r2SCAN run on Ti3MoMn (space group Cmcm, #63) finished: Ti–Mo nearest-neighbor distance = 2.67 Å, Ti–Mn nearest-neighbor distance = 2.69 Å
r²SCAN+rVV10 run on Y8NTe3S3 (space group R-3m) finished: Y–N nearest-neighbor distance = 2.48 Å, Y–S nearest-neighbor distance = 2.68 Å, Y–Te nearest-neighbor distance = 3.05 Å
r2SCAN run on perovskite NaSbO3 (space group Pnma) finished: Sb–O nearest-neighbor distance = 1.98 Å, Na–O nearest-neighbor distance = 2.29 Å
r2SCAN run on Sc3Rh2In3 (space group P-62m, #189) finished: Sc–Rh nearest-neighbor distance = 2.77 Å, Rh–In nearest-neighbor distance = 2.90 Å
r2SCAN run on La6Rh3Pt (space group P21/m) finished: La–Rh nearest-neighbor distance = 2.77 Å, La–Pt nearest-neighbor distance = 3.01 Å
r2SCAN run on CrMn2FeN (space group P4/mmm, #123) finished: Cr–N nearest-neighbor distance = 1.93 Å, Mn–N nearest-neighbor distance = 1.97 Å, Mn–Fe nearest-neighbor distance = 2.76 Å
r2SCAN run on Ti4Pd5Cu (space group P4/mmm, #123) finished: Ti–Cu nearest-neighbor distance = 2.68 Å, Ti–Pd nearest-neighbor distance = 2.69 Å
r2SCAN run on TiTa6C3S6 (space group C2/m, #12) finished: Ta–C nearest-neighbor distance = 2.21 Å, Ti–S nearest-neighbor distance = 2.47 Å
r2SCAN run on NiPt5 (space group C2/m) finished: Ni–Pt nearest-neighbor distance = 2.66 Å, smallest platinum–platinum separation d_min = 2.71 Å
r2SCAN run on Ca3Pd2In3 (space group P-62m, #189) finished: Pd–In nearest-neighbor distance = 2.90 Å, Ca–Pd nearest-neighbor distance = 3.03 Å
r2SCAN run on Sc4MgRhGa2 (space group R-3m, #166) finished: Sc–Rh nearest-neighbor distance = 2.65 Å, Sc–Ga nearest-neighbor distance = 2.80 Å, Sc–Mg nearest-neighbor distance = 3.01 Å
r²SCAN+rVV10 run on Rb2SrZn2Se4 (space group C2/m, #12) finished: Zn–Se nearest-neighbor distance = 2.39 Å, Sr–Se nearest-neighbor distance = 3.03 Å, Rb–Se nearest-neighbor distance = 3.45 Å